[r2SCAN+rVV10] vacuum-separated HfO2 (111) slab containing 5 cation planes and constructed from the nonpolar orthorhombic structure (space group Pbcn), indexed with a = 4.9 Å, b = 5.7 Å, c = 5.2 Å, clean slab biaxially strained by -1.5% (remark: not checked against measurements; it may have no barrier to the lower form; only metastable): spacing between cation layers 1 and 2 (counted from the face with the higher vacuum level) = 3.197 Å, spacing between cation layers 2 and 3 (counted from the face with the higher vacuum level) = 3.025 Å, spacing between cation layers 3 and 4 (counted from the face with the higher vacuum level) = 2.944 Å, spacing between cation layers 4 and 5 (counted from the face with the higher vacuum level) = 2.849 Å